Calculated properties

The recoil ejection of F from the surface of fluorinated monoclinic HfO2(-111) surface with 18.3 F atoms per nm² (outermost F atom with 1 F-Hf bond to the surface, recoil along the outward surface normal, 1.31 nm² cell, 0 K) was studied in PBEsol on r2SCAN geometries (remark: not checked against measurements), where its energy cost of removing a neutral fluorine atom with all atomic positions fixed equals 7.45 eV.